When trigonal AcHgO$_{6}$I (P312, No. 149) (-3% biaxial strain in the (0001) plane) is calculated with r²SCAN, the cell volume per atom is 15.3 Å³/atom.

We ran PBEsol on orthorhombic TiW$_{3}$ (Immm, No. 71) and found that its cell volume per atom is 15.6 Å³/atom.

We ran r2SCAN+D3(BJ) on trigonal Hf$_{3}$SSe$_{5}$ (P31m, No. 157) and found that its cell volume per atom is 24.8 Å³/atom.

We ran r²SCAN on cubic CaLaAuGa (F$\bar{4}$3m, No. 216) and found that its cell volume per atom is 25.6 Å³/atom.

We ran HSE06 on MgCd3S3Se (P3m1) (at 2 GPa) and found that its cell volume per atom is 24.8 Å³/atom.

When GaAl6P4As3 (R3m) (+2% biaxial strain in the (11-20) plane) is calculated with r²SCAN, the cell volume per atom is 22.1 Å³/atom.

When BaPtZn2Ga (I4mm) is calculated with BLYP, the cell volume per atom is 23.9 Å³/atom.

We ran PET-MAD-S 1.6 (machine-learned potential) on stannite-type copper zinc germanium sulfide and found that its cell volume per atom is 18.6 Å³/atom.

When cubic ScMnFe$_{4}$ (F$\bar{4}$3m, No. 216) is calculated with r2SCAN+rVV10, the cell volume per atom is 13.8 Å³/atom.

We ran SCAN on MgCdGe2As4 (I-4) (at 1 GPa) and found that its cell volume per atom is 24.4 Å³/atom.

We ran r2SCAN+rVV10 on monoclinic Ca$_{2}$Mg$_{3}$Pd$_{2}$ (C2/m, No. 12) (+1% biaxial strain in the (001) plane) and found that its cell volume per atom is 22.8 Å³/atom.

We ran PBEsol on orthorhombic Ir$_{2}$CuMg (Cmm2, No. 35) (remark: doubtful: it relaxed to a cell whose proportions differ from the given one's by over 8%) and found that its cell volume per atom is 14.2 Å³/atom.

When trigonal Zr$_{2}$TiNbN$_{4}$ (P3m1, No. 156) is calculated with r²SCAN, the cell volume per atom is 11.1 Å³/atom.

We ran WC on BeGaAlSe4 (I-4) (-0.8% biaxial strain in the (001) plane) and found that its cell volume per atom is 21.9 Å³/atom.

When rhombohedral Zn$_{2}$HfSiO$_{6}$ (R3, No. 146) is calculated with SevenNet-l3i5+D3(BJ) (machine-learned potential), the cell volume per atom is 10.1 Å³/atom.

We ran r²SCAN on cubic Rb$_{2}$MgCdF$_{6}$ (Fm$\bar{3}$m, No. 225) (+2.25% biaxial strain in the (001) plane) and found that its cell volume per atom is 15.6 Å³/atom.